DFT results

[r2SCAN+rVV10 with HSE06 band edges] Au(SeO3)Cl [P-1], S on Cl's site, site 2i at 0.27 0.2 0.43: zero phonon line (hole capture at charge -1) = 2.41 eV, relaxation energy (hole capture at charge -1) = 0.41 eV, mean phonon energy (hole capture at charge -1) = 35 meV, lower bound on the Huang Rhys factor (hole capture at charge -1) = 11.6, classical barrier to nonradiative capture (hole capture at charge -1) = 2.43 eV, emission peak if radiative (hole capture at charge -1) = 2.00 eV